Computed values

B$_{2}$NP (space group I-42d)
functional: PBEsol
wavenumber of the lowest-lying optical phonon at the Brillouin zone centre (negative if imaginary): 391.3 1/cm
mean clamped-ion dielectric constant: 7.851
direction-averaged lattice contribution to the thermal conductivity at 300 K: 209.0 W/mK
lattice thermal conductivity perpendicular to the c axis at 300 K: 216.8 W/mK
κ$_{L}$ along the c axis at 300 K: 193.4 W/mK
directionally averaged lattice thermal conductivity at 300 K without isotope scattering: 224.6 W/mK

Zr$_{3}$Cd$_{2}$O$_{8}$ (space group C2/m)
functional: LDA
cell volume per atom: 13.7 Å3/atom

MgCd3Te4 (space group P3m1)
functional: HSE06
cell volume per atom: 35.0 Å3/atom

ZnMgS$_{2}$ (space group R3m)
functional: DSH
theoretical lowest direct bandgap: 4.386 eV

BaSrZr2O6 (space group I-42m)
functional: r2SCAN
highest Gamma-point phonon wavenumber of the calculated cell: 795.0 1/cm

ScZrCo4 (space group F-43m)
functional: SCAN+rVV10
cell volume per atom: 12.9 Å3/atom

Zn$_{3}$CaTe$_{4}$ (space group Pm)
functional: WC
remark: doubtful
directionally averaged hole effective mass (harmonic mean): 0.299 m_e

Na4Mg2Zn2SbAs3 (space group Fmm2)
functional: B1WC
remark: doubtful: it includes the strain energy of another functional's geometry
ΔH$_{mix}$ relative to Na$_{2}$MgZnAs$_{2}$ (P-4m2) and Na$_{2}$MgZnSb$_{2}$ (P-4m2): 9.816 meV per atom

AlBP$_{2}$ (space group Cm)
functional: r2SCAN
Hill shear modulus: 80.32 GPa
VRH Young's modulus: 195.3 GPa
highest Gamma-point phonon wavenumber of the calculated cell: 699.6 1/cm
ΔH$_{mix}$ relative to BP (P63mc) and AlP (P63mc): 274.9 meV per atom
Poisson's ratio (Voigt–Reuss–Hill average): 0.216
Vickers hardness H$_{V}$ from an empirical formula: 12.13 GPa

TaSe$_{2}$H (space group R3m)
functional: SCAN+rVV10
cell volume per atom: 17.0 Å3/atom

PtTa$_{5}$ (space group Cmmm), at the lattice parameters of V$_{5}$Pt
functional: HSE06
remark: without LO-TO splitting
top zone-centre optical mode: 285 1/cm

InSc$_{7}$ (space group Fm-3m)
functional: PBEsol
remark: without LO-TO splitting
top zone-centre optical mode: 228 1/cm